DFT results

With PBEsol, we obtain for Pt3PdGeSi3 (Pm, no. 6) ((010) biaxial strain, ε = +1.5%) a DOS within ~0.2 eV of EF of 0.259 states/eV per atom, an E_strained − E_unstrained of 4.518 meV per atom and an average in-plane normal stress (+ tensile, − compressive) of 2.874 GPa.